Computed values

Mg₃Pd₂Ag₃ [P6̄2m], (101̄0)-oriented surface, thickness t = 12.6 Å by PBEsol → density of electronic states g(E) within roughly 0.2 eV on either side of the Fermi level 0.308 states/eV per atom
Sr4SnP [P4/mmm] by r²SCAN+D3(BJ)-ATM+SOC → density of electronic states g(E) within roughly 0.2 eV on either side of the Fermi level 0.410 states/eV per atom
TiCoAs [Pnma], (010) surface, 3.7 Å film by LDA → density of electronic states g(E) within roughly 0.2 eV on either side of the Fermi level 1.105 states/eV per atom
PtAu₄Ag₄ [I4/mmm] by SOGGA → density of electronic states g(E) within roughly 0.2 eV on either side of the Fermi level 0.282 states/eV per atom